Simulation summary

When orthorhombic ZrSnGeO6 in Pca2_1 is calculated with r2SCAN+U+rVV10, the density is 6.42 g/cm³.